PBEsol predicts that a neutral O vacancy (site 3 of 3) in GeSi2O6 (C2) (36-atom cell) has an average displacement of first-nearest-neighbor atoms away from the defect site of -0.315 Å and a maximum change in position of a host atom of 0.526 Å. rev-vdW-DF2 predicts that the neutral molybdenum vacancy (VMo) (next to 6 Se) in hexagonal Mo1 Se1 Te1 (#187) (24-atom supercell) has an average displacement of first-nearest-neighbor atoms away from the defect site of 0.017 Å and a maximum change in position of a host atom of 0.045 Å. r2SCAN predicts that the neutral lithium vacancy (VLi) in Heusler LiAg₂In (#225) (32-atom supercell) has an average displacement of first-nearest-neighbor atoms away from the defect site of -0.045 Å and a maximum change in position of a host atom of 0.045 Å. LDA predicts that the neutral arsenic vacancy (VAs) (next to 3 Ga and 1 In) in monoclinic As3 Ga2 In1 (#8) (30-atom supercell) has an average displacement of first-nearest-neighbor atoms away from the defect site of -0.236 Å and a maximum change in position of a host atom of 0.987 Å. PBE predicts that a neutral lithium antisite on the sodium site (LiNa) (site 2 of 2) in orthorhombic As2 Ga1 Li1 Na2 (#64) (24-atom supercell) has an average displacement of first-nearest-neighbor atoms away from the defect site of -0.022 Å and a maximum change in position of a host atom of 0.062 Å. PBE gives a neutral Nb vacancy in WC-type NbN (P-6m2) (36-atom cell) an average displacement of first-nearest-neighbor atoms away from the defect site of 0.114 Å and a maximum change in position of a host atom of 0.162 Å. PBE predicts that a neutral N vacancy (next to 1 Hf and 5 Ti) in HfTi4N5 (I4/m) (30-atom cell) has an average displacement of first-nearest-neighbor atoms away from the defect site of 0.083 Å and a maximum change in position of a host atom of 0.117 Å. r2SCAN predicts that a neutral N vacancy in Nb2CN (Imm2) (32-atom cell) has an average displacement of first-nearest-neighbor atoms away from the defect site of 0.046 Å and a maximum change in position of a host atom of 0.050 Å. PBE gives the neutral hafnium vacancy (VHf) in MoSi2-type HfPd₂ (27-atom supercell at +2.4% (001) epitaxial strain) an average displacement of first-nearest-neighbor atoms away from the defect site of 0.015 Å and a maximum change in position of a host atom of 0.323 Å. PBEsol gives the neutral titanium vacancy (VTi) in cubic Mn1 O6 Sr2 Ti1 (#225) (40-atom supercell) (remark: not the ground state) an average displacement of first-nearest-neighbor atoms away from the defect site of 0.143 Å and a maximum change in position of a host atom of 0.143 Å. PBE+D3(BJ) predicts that a neutral Ga vacancy (site 8 of 8) in Ga2SeS (P3m1) (48-atom cell) has an average displacement of first-nearest-neighbor atoms away from the defect site of 0.059 Å and a maximum change in position of a host atom of 1.095 Å. PBE+D3(BJ) gives a neutral gallium antisite on the sulfur site (GaS) in hexagonal Ga2 S1 Te1 (#187) (+1.5% biaxial epitaxial strain on (0001) (ordered-phase indexing), 32-atom simulation cell) an average displacement of first-nearest-neighbor atoms away from the defect site of 0.022 Å and a maximum change in position of a host atom of 0.125 Å. PBE gives a neutral O vacancy (site 4 of 5) in Ba2ScTaO6 (Pmm2) (30-atom cell) an average displacement of first-nearest-neighbor atoms away from the defect site of 0.130 Å and a maximum change in position of a host atom of 0.168 Å. LDA gives the neutral rubidium vacancy (VRb) in tetragonal Br1 Rb1 (#123) (32-atom supercell at +1% (001) epitaxial strain) an average displacement of first-nearest-neighbor atoms away from the defect site of 0.101 Å and a maximum change in position of a host atom of 0.203 Å. PBEsol gives a neutral Bi vacancy in BiInH6 (P4/mmm) (32-atom cell) an average displacement of first-nearest-neighbor atoms away from the defect site of 0.169 Å and a maximum change in position of a host atom of 0.218 Å. PBE predicts that a neutral Si-on-Ge antisite (4-fold site) in Ge5SiN8 (F-43m) (28-atom cell) has an average displacement of first-nearest-neighbor atoms away from the defect site of -0.081 Å and a maximum change in position of a host atom of 0.081 Å.